According to rev-vdW-DF2, the reaction Zr(MeCp)* → Zr* + (MeCp)* on Al-terminated D023-ZrAl3(110) has a Zr-C bond length in the transition state (breaking bond) of 3.85 Å, a magnitude of the imaginary vibrational wavenumber at the saddle point, slab kept rigid of 48 cm^-1, a net charge on the adsorbate at the saddle point (Bader partitioning) of -0.07 e and a ZPE correction to Ea,fwd of -0.06 eV. At the rev-vdW-DF2 level, the reaction Zr(MeCp)2(CH3)* → Zr(MeCp)(CH3)* + (MeCp)* on Si-terminated ZrSi2(021) (axes c < a < b) (remark: DFT didn't follow the whole path; further bonds break past the saddle) shows a Zr-C bond length in the transition state (breaking bond) of 3.70 Å, a magnitude of the imaginary vibrational wavenumber at the saddle point, slab kept rigid of 38 cm^-1, a net charge on the adsorbate at the saddle point (Bader partitioning) of -0.33 e and a ZPE correction to Ea,fwd of -0.09 eV.